{"formula": "TaMoRu2Co2", "sg": "No. 44", "xc": "PBEsol", "formation energy from the elements [eV/atom]": 0.0}
{"formula": "Mo6GaP", "sg": "No. 200", "xc": "PET-OMAD-S (machine-learned potential)", "formation energy from the elements [eV/atom]": -0.2}
{"formula": "Ti3Mo3C2N4", "sg": "P3m1", "xc": "optB86b-vdW", "formation energy from the elements [eV/atom]": -0.9}
{"formula": "MgCdZn2S4", "sg": "Pm", "xc": "rSCAN", "remark": "doubtful: it includes the strain energy of another functional's geometry", "formation energy from the elements [eV/atom]": -1.1}
{"formula": "In2GaSb2P", "sg": "Imm2", "xc": "PBEsol", "formation energy from the elements [eV/atom]": -0.1}
{"formula": "La2Au4AgSn", "sg": "No. 166", "xc": "optB86b-vdW", "remark": "doubtful: it includes the strain energy of another functional's geometry", "formation energy from the elements [eV/atom]": -0.7}
{"formula": "Zn2HfSnO6", "sg": "No. 146", "xc": "revPBE", "remark": "doubtful: it includes the strain energy of another functional's geometry", "formation energy from the elements [eV/atom]": -1.9}
{"formula": "Na2Ba3Sr3", "sg": "R3m", "xc": "PBE", "formation energy from the elements [eV/atom]": 0.1}
{"formula": "YInN2", "sg": "No. 8", "xc": "PET-OMat-S (machine-learned potential)", "formation energy from the elements [eV/atom]": -0.8}
{"formula": "Hf2SiN4", "sg": "No. 9", "xc": "LDA", "remark": "doubtful: it includes the strain energy of another functional's geometry", "formation energy from the elements [eV/atom]": -1.7}
{"formula": "hexagonal FeTe", "case": "started as Pnma", "xc": "LDA", "remark": "doubtful: it includes the strain energy of another functional's geometry", "formation energy from the elements [eV/atom]": -0.1}
{"formula": "TiSnSe4", "case": "sheet", "xc": "PET-OMAD-S (machine-learned potential)", "formation energy from the elements [eV/atom]": -0.7}
{"formula": "Nb4CN3", "sg": "Pmm2", "xc": "PBE", "formation energy from the elements [eV/atom]": -1.0}
{"formula": "YP", "sg": "No. 225", "xc": "PBEsol", "formation energy from the elements [eV/atom]": -1.7, "experiment": "formation enthalpy -73.7 kcal/mol (NaCl type)"}
{"formula": "LuGaO3", "sg": "No. 12", "xc": "PBE", "formation energy from the elements [eV/atom]": -2.6}
{"formula": "NaMgPt4", "sg": "No. 174", "xc": "optB88-vdW", "remark": "doubtful: it includes the strain energy of another functional's geometry", "formation energy from the elements [eV/atom]": -0.3}
{"formula": "Sn2SSe", "sg": "No. 166", "xc": "PBE", "formation energy from the elements [eV/atom]": -0.4}
{"formula": "HfCo4Al8", "sg": "No. 139", "xc": "MS2", "remark": "doubtful: it includes the strain energy of another functional's geometry", "formation energy from the elements [eV/atom]": -0.5}
{"formula": "WAg3", "sg": "No. 139", "xc": "SevenNet-l3i5 (machine-learned potential)", "formation energy from the elements [eV/atom]": 0.8}
{"formula": "CaGa2H2", "sg": "No. 164", "xc": "PBEsol", "formation energy from the elements [eV/atom]": -0.4}
{"formula": "Sc3InN4", "sg": "No. 12", "xc": "r2SCAN", "formation energy from the elements [eV/atom]": -1.6}
{"formula": "Li3Al", "sg": "No. 139", "xc": "PBEsol", "formation energy from the elements [eV/atom]": -0.1}
{"formula": "AuAg3In2", "sg": "No. 187", "xc": "r2SCAN", "remark": "doubtful: it includes the strain energy of another functional's geometry", "formation energy from the elements [eV/atom]": -0.1}
{"formula": "SrCa2F6", "sg": "No. 164", "xc": "PBE", "formation energy from the elements [eV/atom]": -4.1}